Calculated properties

reduced-density amorphous InGaZnO<sub>4</sub> (ρ = 5.24 g cm⁻³), Zn atom (neighbours O at 1.90 and 2.03 Å; H at 1.57 and 1.91 Å; nearest metal Ga at 3.01 Å; 1.57 Å from the defect) at an O vacancy holding two H (charge 0; as two H on metals; the missing O was bonded to 1 In, 1 Ga and 1 Zn; nearest metals Ga at 1.7 Å, Zn at 1.8 Å, In at 2.7 Å, Zn at 2.8 Å and In at 3.5 Å) by HSE06 ΔSCF on r²SCAN geometries (remark: not checked against measurements; a learned potential made the glass) -> Zn 2p BE shift vs. mean Zn BE of the defect-free film 0.09 eV